{"formula": "In2MgZnSi2N6", "sg": "P1, #1", "case": "superlattice period 1 + 1", "xc": "HSE06@PBE", "calculated band gap [eV]": 3.06}
{"formula": "SnGeSi6", "sg": "P3m1", "case": "1 + 1 superlattice", "xc": "DFT (PBEsol)", "cell volume per atom [Å3/atom]": 21.9}
{"formula": "TiCrCo2Sb2", "sg": "R3m, #160", "xc": "SevenNet-l3i5 (machine-learned potential)", "cell volume per atom [Å3/atom]": 16.8}
{"formula": "CsLuSeS", "sg": "P2/m", "case": "1 + 1 superlattice", "xc": "DFT (r2SCAN)", "average nearest-neighbor distance around S (CN = 3) [angstrom]": 2.750, "average nearest-neighbor distance around Se (CN = 3) [angstrom]": 2.819}